Relaxed structures from a DFT study of the gas-phase reaction Hf(N(CH3)2)3Cp + cyclo[NHSiH2NHSiH2] → Hf(NHSiH2NHSiH2N(CH3)2)(N(CH3)2)2Cp; second reactant: a molecular model of a silazane ring of two Si, surface modeled: silicon nitride

They can include metastable forms and fragments. Learned potentials proposed many of the starting structures.

A free molecule (11 C, 29 H, 1 Hf, 5 N and 2 Si atoms, singlet), relaxed in ωB97X-D3(BJ):
48
pbc="F F F"
Hf -0.394 -0.963 0.107
C 2.907 2.536 0.282
H 3.445 1.706 -0.209
H 3.413 3.479 -0.01
H 3.017 2.414 1.371
N 1.501 2.522 -0.08
C 1.28 2.649 -1.509
H 0.204 2.626 -1.728
H 1.702 3.587 -1.924
H 1.744 1.807 -2.052
Si 0.369 3.261 0.995
H 0.594 4.734 1.145
H -0.959 3.058 0.363
N 0.51 2.624 2.58
H 0.766 3.274 3.309
Si 0.13 0.989 3.013
H -0.612 1.029 4.308
H 1.374 0.207 3.253
N -0.769 0.259 1.765
H -1.755 0.5 1.827
C -2.146 0.647 -1.531
H -2.947 0.22 -2.166
H -2.037 1.717 -1.795
H -2.514 0.612 -0.49
N -0.895 -0.083 -1.669
C -0.434 -0.088 -3.036
H -0.303 0.937 -3.434
H -1.153 -0.602 -3.706
H 0.532 -0.606 -3.124
C -2.799 -2.791 -0.775
H -2.635 -2.236 -1.711
H -2.564 -3.858 -0.97
H -3.88 -2.738 -0.531
N -1.986 -2.241 0.287
C -2.16 -2.952 1.538
H -1.896 -4.026 1.451
H -3.207 -2.898 1.897
H -1.526 -2.513 2.326
C 1.524 -2.098 1.245
H 1.43 -2.277 2.317
C 1.099 -2.966 0.209
H 0.619 -3.935 0.339
C 1.381 -2.335 -1.03
H 1.155 -2.74 -2.017
C 1.994 -1.084 -0.757
H 2.318 -0.352 -1.494
C 2.081 -0.936 0.647
H 2.483 -0.075 1.176

An intermediate (11 C, 29 H, 1 Hf, 5 N and 2 Si atoms, singlet), relaxed in ωB97X-D3(BJ):
48
pbc="F F F"
Hf -0.367 0.257 -0.153
C 2.557 -0.781 -0.439
H 3.539 -1.12 -0.061
H 1.952 -1.683 -0.605
H 2.697 -0.296 -1.417
N 1.917 0.137 0.518
C 2.866 1.23 0.747
H 2.415 2.03 1.344
H 3.226 1.656 -0.202
H 3.75 0.861 1.302
C -0.247 0.639 -3.307
H -1.025 -0.132 -3.237
H -0.707 1.533 -3.777
H 0.538 0.28 -4.004
N 0.292 0.948 -1.998
C 1.211 2.063 -2.09
H 0.753 2.922 -2.624
H 1.504 2.426 -1.095
H 2.142 1.809 -2.638
C -3.127 -1.325 -0.961
H -3.368 -2.21 -0.336
H -3.528 -1.528 -1.974
H -3.685 -0.471 -0.555
N -1.71 -1.058 -0.998
C -1.001 -2.161 -1.616
H -1.36 -2.364 -2.644
H -1.098 -3.106 -1.041
H 0.077 -1.938 -1.72
C -2.304 0.917 1.333
H -3.04 0.156 1.589
C -2.323 1.753 0.187
H -3.075 1.754 -0.601
C -1.173 2.582 0.229
H -0.897 3.327 -0.516
C -0.435 2.241 1.387
H 0.498 2.697 1.712
C -1.137 1.213 2.073
H -0.826 0.738 3.003
N 0.161 -1.558 1.209
H 0.457 -2.279 0.563
Si -0.639 -2.206 2.635
H -0.695 -3.694 2.553
H -2.041 -1.742 2.829
N 0.554 -1.472 3.572
H 0.618 -1.246 4.549
Si 1.541 -0.77 2.205
H 2.797 -1.578 2.186
H 1.744 0.55 2.888
